We ran r²SCAN on KFeMoO5 (Pnna) and found that its density is 3.04 g/cm³ and its cohesive energy is 5.19 eV/atom.
When Mn3Ni14Be8Si3 (P4/nmm) is calculated with r²SCAN, the density is 6.86 g/cm³, the energy above competing phases is 38 meV/atom, the cohesive energy is 4.70 eV/atom and the states at Fermi level is 0.48 per eV per atom.
When BeAl2Sn2N4 (P21) is calculated with r2SCAN+rVV10, the density is 5.14 g/cm³, the energy above competing phases is 71 meV/atom, the cohesive energy is 5.08 eV/atom and the states at Fermi level is 0.05 per eV per atom.
We ran r2SCAN+rVV10 on HoGaBr6 (P-1) (NSP calculation) and found that its density is 4.43 g/cm³.
When SrSnSb2 (P2_12_12_1) is calculated with r2SCAN+rVV10, the density is 5.53 g/cm³, the energy above competing phases is 62 meV/atom and the cohesive energy is 3.31 eV/atom.
When Zn2GeO3 (P-1) is calculated with r²SCAN, the density is 5.08 g/cm³, the energy above competing phases is 54 meV/atom and the cohesive energy is 4.07 eV/atom.
When TlRuO4 (P1) is calculated with r²SCAN, the density is 7.97 g/cm³, the energy above competing phases is 38 meV/atom, the cohesive energy is 4.21 eV/atom and the states at Fermi level is 0.10 per eV per atom.
When Li2NiPt6Ga3 (I4/mmm) is calculated with PBEsol, the density is 14.93 g/cm³, the energy above competing phases is 3 meV/atom and the states at Fermi level is 0.46 per eV per atom.
We ran r2SCAN+U on CuInTc2O6 (R3) and found that its density is 6.96 g/cm³ and its energy above competing phases is 122 meV/atom.
When TiSiO4 (I4_1/a) is calculated with r²SCAN, the density is 4.37 g/cm³, the energy above competing phases is 176 meV/atom and the cohesive energy is 6.45 eV/atom.
We ran r²SCAN on Rb2RuO4 (P2_1/c) and found that its density is 4.00 g/cm³ and its cohesive energy is 4.21 eV/atom.
When RbSbO3 (Pn-3) is calculated with r²SCAN, the density is 5.48 g/cm³, the energy above competing phases is -47 meV/atom and the cohesive energy is 4.10 eV/atom.
We ran r²SCAN on Ce2H4Se (R-3m) and found that its density is 5.85 g/cm³ and its cohesive energy is 3.92 eV/atom.
We ran r2SCAN+U on CuFeSc2O6 (Ibca) and found that its density is 4.53 g/cm³ and its energy above competing phases is 65 meV/atom.
When CrGe4 (P-3m1) is calculated with r²SCAN, the density is 5.42 g/cm³, the energy above competing phases is 55 meV/atom, the cohesive energy is 3.75 eV/atom and the states at Fermi level is 0.07 per eV per atom.
When Cu2TiO5 (C2/m) is calculated with r²SCAN, the density is 4.89 g/cm³, the energy above competing phases is 127 meV/atom and the cohesive energy is 4.85 eV/atom.
We ran r2SCAN+rVV10 on Hf2PS2 (P63/mmc) and found that its density is 7.26 g/cm³, its cohesive energy is 6.23 eV/atom and its states at Fermi level is 0.359 per eV per atom.
When LiNi8Si2 (Immm) is calculated with r²SCAN, the density is 7.51 g/cm³, the energy above competing phases is 87 meV/atom, the cohesive energy is 4.62 eV/atom and the states at Fermi level is 0.68 per eV per atom.
We ran r²SCAN on Sr5As2S2 (Pmc2_1) and found that its density is 3.97 g/cm³, its energy above competing phases is 18 meV/atom and its cohesive energy is 4.12 eV/atom.
We ran r²SCAN on Mn20Al3C6 (C2) and found that its density is 6.54 g/cm³, its energy above competing phases is 105 meV/atom, its cohesive energy is 4.20 eV/atom and its states at Fermi level is 0.69 per eV per atom.
We ran r2SCAN+D4 on Nb2VSe6S3 (P2_1/m) and found that its density is 5.42 g/cm³, its energy above competing phases is 65 meV/atom and its states at Fermi level is 0.23 per eV per atom.
We ran PBEsol on Sc2WNiOs4B2 (P4/mbm) and found that its density is 14.25 g/cm³, its energy above competing phases is -12 meV/atom and its states at Fermi level is 0.33 per eV per atom.
We ran r²SCAN on MgAl3O (P4/nmm) and found that its density is 2.88 g/cm³, its energy above competing phases is 104 meV/atom, its cohesive energy is 4.15 eV/atom and its states at Fermi level is 0.24 per eV per atom.
We ran r2SCAN+rVV10 on BAsF6 (P6_3/mmc) and found that its density is 2.75 g/cm³, its energy above competing phases is 257 meV/atom and its cohesive energy is 4.23 eV/atom.